## D022 tantalum trialuminide [I4/mmm], n-type carriers
r²SCAN + SOC results
remark: The undoped crystal's own electrons and holes change the coefficient by 10 μV/K or more up to 10²¹ per cm³ at 300 K, up to 10²¹ at 600 K and up to 10²¹ at 900 K, and the second set's often at heavier doping and lower temperature too. Those values hang on the overlap, and on giving electrons and holes the same relaxation time. HSE06 gives these bands no gap
(S²σ/τ)_max at room temperature: 2.9 ×10¹⁰ W/(m K² s)
(S²σ/τ)_max at T = 600 K: 8.9 ×10¹⁰ W/(m K² s)
(S²σ/τ)_max at T = 900 K: 21 ×10¹⁰ W/(m K² s)

## Li₂ZnSn [Fm3̄m], free holes
HSE06 + SOC results
(S²σ/τ)_max at room temperature: 0.25 ×10¹⁰ W/(m K² s)
(S²σ/τ)_max at T = 600 K: 1.1 ×10¹⁰ W/(m K² s)
(S²σ/τ)_max at T = 900 K: 2.4 ×10¹⁰ W/(m K² s)

## Cu2InBS4 [I-4], electrons
r²SCAN + SOC results
maximum S²σ/τ at room temperature for abs(S) ≥ 100 μV/K: 1.9 ×10¹⁰ W/(m K² s)
maximum S²σ/τ at 600 K for abs(S) ≥ 100 μV/K: 5.3 ×10¹⁰ W/(m K² s)
maximum S²σ/τ at 900 K for abs(S) ≥ 100 μV/K: 18 ×10¹⁰ W/(m K² s)

## Rb₃(CO₃)F [R3̄c], free holes
HSE06 + SOC results
remark: The holes are so heavy that they may hop rather than move in bands, which the calculation assumes
(S²σ/τ)_max at room temperature: 3.5 ×10¹⁰ W/(m K² s)
(S²σ/τ)_max at T = 600 K: 2.5 ×10¹⁰ W/(m K² s)
(S²σ/τ)_max at T = 900 K: 1.8 ×10¹⁰ W/(m K² s)

## Sr3Al2WO9 [P-3m1], electrons
HSE06 + SOC results
(S²σ/τ)_max at room temperature: 19 ×10¹⁰ W/(m K² s)
(S²σ/τ)_max at T = 600 K: 37 ×10¹⁰ W/(m K² s)
(S²σ/τ)_max at T = 900 K: 45 ×10¹⁰ W/(m K² s)

## sodium tetrathiostannate [P4̄2₁c], free holes
HSE06 + SOC results
(S²σ/τ)_max at room temperature: 9.7 ×10¹⁰ W/(m K² s)
(S²σ/τ)_max at T = 600 K: 21 ×10¹⁰ W/(m K² s)
(S²σ/τ)_max at T = 900 K: 27 ×10¹⁰ W/(m K² s)

## CdZnSe₂ [P4̄m2], n-type carriers
HSE06 + SOC results
(S²σ/τ)_max at room temperature: 1.4 ×10¹⁰ W/(m K² s)
(S²σ/τ)_max at T = 600 K: 3.9 ×10¹⁰ W/(m K² s)
(S²σ/τ)_max at T = 900 K: 6.9 ×10¹⁰ W/(m K² s)

## wurtzite gallium(III) phosphide [P6₃mc], free holes
HSE06 + SOC results
(S²σ/τ)_max at room temperature: 6.0 ×10¹⁰ W/(m K² s)
(S²σ/τ)_max at T = 600 K: 21 ×10¹⁰ W/(m K² s)
(S²σ/τ)_max at T = 900 K: 42 ×10¹⁰ W/(m K² s)

## CuPtPS₂ [Cmc2₁], n-type carriers
HSE06 + SOC results
(S²σ/τ)_max at room temperature: 21 ×10¹⁰ W/(m K² s)
(S²σ/τ)_max at T = 600 K: 55 ×10¹⁰ W/(m K² s)
(S²σ/τ)_max at T = 900 K: 79 ×10¹⁰ W/(m K² s)

## Zn2MoO4(TeO3) [P21], electrons
r²SCAN + SOC results
(S²σ/τ)_max at room temperature: 5.6 ×10¹⁰ W/(m K² s)
(S²σ/τ)_max at T = 600 K: 10 ×10¹⁰ W/(m K² s)
(S²σ/τ)_max at T = 900 K: 12 ×10¹⁰ W/(m K² s)

## C₁₀H₈CdN₂O₄S [P4̄2₁m], free holes
HSE06 + SOC results
(S²σ/τ)_max at room temperature: 8.2 ×10¹⁰ W/(m K² s)
(S²σ/τ)_max at T = 600 K: 12 ×10¹⁰ W/(m K² s)
(S²σ/τ)_max at T = 900 K: 13 ×10¹⁰ W/(m K² s)

## Ga2Te5 [Cmc21], electrons
r²SCAN + SOC results
remark: The undoped crystal's own electrons and holes change the coefficient by 10 μV/K or more up to 10¹⁹ per cm³ at 900 K, and the second set's often at heavier doping and lower temperature too. Those values hang on the gap, and on giving electrons and holes the same relaxation time. r2SCAN usually makes a gap too narrow. HSE06 gives these bands a gap of 1.12 eV
(S²σ/τ)_max at room temperature: 15 ×10¹⁰ W/(m K² s)
(S²σ/τ)_max at T = 600 K: 26 ×10¹⁰ W/(m K² s)
(S²σ/τ)_max at T = 900 K: 32 ×10¹⁰ W/(m K² s)

## Sb₂Se₂S [R3m], free holes
HSE06 + SOC results
(S²σ/τ)_max at room temperature: 24 ×10¹⁰ W/(m K² s)
(S²σ/τ)_max at T = 600 K: 55 ×10¹⁰ W/(m K² s)
(S²σ/τ)_max at T = 900 K: 81 ×10¹⁰ W/(m K² s)

## RbPt₂Se₃ [R3̄m], n-type carriers
r²SCAN + SOC results
remark: The undoped crystal's own electrons and holes change the coefficient by 10 μV/K or more up to 10¹⁸ per cm³ at 900 K, and the second set's often at heavier doping and lower temperature too. Those values hang on the gap, and on giving electrons and holes the same relaxation time. r2SCAN usually makes a gap too narrow. HSE06 gives these bands a gap of 1.53 eV
(S²σ/τ)_max at room temperature: 9.0 ×10¹⁰ W/(m K² s)
(S²σ/τ)_max at T = 600 K: 24 ×10¹⁰ W/(m K² s)
(S²σ/τ)_max at T = 900 K: 37 ×10¹⁰ W/(m K² s)

## CaAg₂PdF₆ [C2/m], free holes
r²SCAN + SOC results
remark: The undoped crystal's own electrons and holes change the coefficient by 10 μV/K or more up to 10¹⁸ per cm³ at 900 K, and the second set's often at heavier doping and lower temperature too. Those values hang on the gap, and on giving electrons and holes the same relaxation time. r2SCAN usually makes a gap too narrow. HSE06 gives these bands a gap of 3.35 eV; The holes are so heavy that they may hop rather than move in bands, which the calculation assumes
(S²σ/τ)_max at room temperature: 11 ×10¹⁰ W/(m K² s)
(S²σ/τ)_max at T = 600 K: 15 ×10¹⁰ W/(m K² s)
(S²σ/τ)_max at T = 900 K: 15 ×10¹⁰ W/(m K² s)

## Sr3Al3Ge2SbO14 [P321], electrons
r²SCAN + SOC results
(S²σ/τ)_max at room temperature: 2.7 ×10¹⁰ W/(m K² s)
(S²σ/τ)_max at T = 600 K: 7.5 ×10¹⁰ W/(m K² s)
(S²σ/τ)_max at T = 900 K: 13 ×10¹⁰ W/(m K² s)